Computed values

1. InSrBa (F-43m), (1 1 0) surface plane, 5.8 Å thick film: HSE computed band gap 0.00 eV
2. CaGe3S4 (Pm), neutral Ca vacancy, 32-atom cell: rVV10 mean outward shift of the defect site's first shell of neighbours 0.077 Å, largest shift of a host atom 0.184 Å
3. AuPt₂Te₃ (P-3m1), Se substitutional on Te (Se_Te), substituted fraction x = 1/18: WC density of states within about 0.4 eV of the Fermi level 0.391 states/eV per atom
4. IrNiZr (Imma): r²SCAN+rVV10 density of states within about 0.4 eV of the Fermi level 0.944 states/eV per atom